Computed values

According to HSE06 ΔSCF on r²SCAN geometries, an In atom (neighbours O at 2.05, 2.09, 2.12, 2.18 and 2.19 Å; nearest metal In at 3.08 Å; 2.38 Å from the defect) at an O vacancy (charge +2; the missing O was bonded to 2 In, 1 Ga and 1 Zn; nearest metals In at 2.4 Å, In at 2.5 Å, Zn at 2.5 Å, Ga at 2.9 Å and Ga at 3.4 Å) in a-InGaZnO4 model prepared by cooling at 3 K/ps (remark: not checked against measurements; a learned potential made the glass; without the cell's charged background, about 0.2 eV higher per unit of positive charge) has a ΔE_B(In 3d) with respect to the pristine-film In average of 0.43 eV.
At the DFT-PBEsol level, the band of the Si-O stretch of OH bonded to Hf and Si (mixed with the motion of the slab's own bonds; one mode per cell) at the reacting site after the step Hf-O-H* + HfCl4 → Hf-O-HfCl3* + HCl (earlier: HfCl4 binds at O-H and loses Cl as HCl, then H2O replaces the grafted group's Cl with OH, releasing HCl (three times)) on hydroxylated α-cristobalite SiO2(101) (single silanols, 4.9 OH/nm²) (cell covering 1.6 square nanometres) (remark: not checked against measurements; the product may have lower forms; less sure, as it couples to atoms that were held; rough, from few k-points) shows an IR intensity per cell summed over both in-plane directions of 240 km/mol.